| compound | space group | system | method | remark | result | measured |
|---|---|---|---|---|---|---|
| Cd2O(SO4) | C2/c, monoclinic | - | r2SCAN | - | D_calc 5.06 g/cm^3; energy relative to competing phases 37 meV atom⁻¹; cohesive energy Ec 3.84 eV atom⁻¹ | - |
| hexagonal ReB2 | P6_3/mmc, hexagonal | - | r2SCAN | - | D_calc 12.68 g/cm^3; energy relative to competing phases -92 meV atom⁻¹; cohesive energy Ec 7.03 eV atom⁻¹; DOS at EF 0.20 per eV per atom | density 12.68 g/cm³ (hexagonal, theoretical density) |
| GaAl3O6 | Imma, orthorhombic | - | HSE06 | - | mean atomic volume 9.5 Å3/atom | - |
| ZnBe3Se4 | Pm, monoclinic | - | HSE06 | - | calculated Eg^dir 3.94 eV | - |
| CaN7 | Fmmm, orthorhombic | - | r2SCAN | the magnetic order is undecided | net magnetization 0.06 μB per atom | - |
| W7PoO24 | P1 | - | r²SCAN+U | - | D_calc 7.39 g/cm^3; energy relative to competing phases 47 meV atom⁻¹ | - |
| Ra2VO2N2H | Pnma, orthorhombic | - | r²SCAN+D4 | - | modulus of rigidity 33 GPa; E-modulus 85 GPa | - |
| Hf2V4Al3C3 | C2/c, monoclinic | - | r2SCAN | - | mean atomic volume 13.0 Å3/atom | - |
| Dy2Mn3Sb3O14 | C2/m | - | r²SCAN+U | 4f moments left out; the magnetic order is undecided | net magnetization 0.18 μB per atom | - |
| Co2FeN3 | Imm2, orthorhombic | temperature: 1000 | PET-OMat, by classical dynamics at 300 K | - | linear thermal expansivity at 300 K by molecular dynamics using a universal machine-learned force field 6.0 10⁻⁶/K | - |
| NiV3O6 | R3, rhombohedral | neutral O-site vacancy (v_O) | r²SCAN with the RPA's correction | - | RPA-corrected oxygen vacancy formation energy 5.09 eV | - |
| Na3Dy4Cu24PdO32 | Cm | - | r²SCAN+U | 4f moments left out | maximum on-site magnetic moment 0.61 μB; saturation magnetisation μ_0M_s 0.02 T; energy advantage of parallel spin alignment over the best alternative arrangement -59 meV per magnetic atom | - |